Li<sub>2</sub>K<sub>2</sub>SSe (P4mm)
functional: HSE06
average electron effective mass: 0.32 m₀

GaNb<sub>4</sub>Si (I422)
functional: BEEF-vdW
E<sub>form</sub>: -0.41 eV/atom

AgY<sub>3</sub>O<sub>6</sub> (P2/m)
functional: PBEsol
remark: doubtful
orientationally averaged electronic relative permittivity ε<sub>r</sub>,∞: 5.539
static refractive index n(0) averaged over directions: 2.353

ZrAu2Ga (Fm-3m), on the lattice of ZrCu2Ga
functional: MS-PBEl
calculated VBM–CBM gap: 0.00 eV

A15 Mo<sub>3</sub>Ge (Pm-3n)
functional: r2SCAN
density of states N(E) averaged over approximately E<sub>F</sub> ± 0.4 eV: 0.475 states/eV per atom
VRH shear modulus G: 127.8 GPa
Young's modulus (Voigt–Reuss–Hill average): 328.1 GPa
elastic stiffness coefficient c<sub>11</sub>: 462.7 GPa
elastic stiffness coefficient c<sub>12</sub>: 148.3 GPa
elastic stiffness coefficient c<sub>44</sub>: 111.2 GPa

InAgMg<sub>2</sub>Ba (I4mm)
functional: r2SCAN
ρλ along the c-axis: 18.88 10⁻¹⁶ Ω m²

Zn<sub>2</sub>Au<sub>2</sub>La (I4/mmm), +1% strain applied along the [001] axis
functional: HISS+SOC
density of states N(E) averaged over approximately E<sub>F</sub> ± 0.2 eV: 0.463 states/eV per atom
energy difference ΔE with respect to the unstrained lattice: 0.359 meV atom⁻¹
σ (uniaxial, tension positive): 0.554 GPa

WNi2 (P6/mmm)
functional: WC
E<sub>form</sub>: -0.06 eV/atom

RbCs2NbO4 (I-42m)
functional: PBEsol
elastic stiffness coefficient c<sub>13</sub>: 25.48 GPa
elastic stiffness coefficient c<sub>33</sub>: 46.02 GPa
elastic stiffness coefficient c<sub>44</sub>: 6.03 GPa
ν (Hill average): 0.390
isotropic aggregate V<sub>P</sub>: 3.058 km s⁻¹
polycrystalline transverse sound velocity: 1.298 km s⁻¹

PtBa<sub>3</sub>O<sub>4</sub> (I4/mmm), (001) biaxial strain, ε<sub>∥</sub> = +1%, ε<sub>⊥</sub> = 0
functional: LDA
energy difference ΔE with respect to the unstrained lattice: 3.964 meV atom⁻¹
mean biaxial stress (tension positive): 3.563 GPa

MgBa<sub>2</sub>P<sub>2</sub> (Cmc2<sub>1</sub>)
functional: AK13
average electron effective mass: 0.59 m₀

MnEuSbF (Pmmn), P = 1.5 GPa
functional: PBEsol
lowest q = 0 optical phonon frequency ν<sub>opt</sub> (minus sign if imaginary): 59.39 cm⁻¹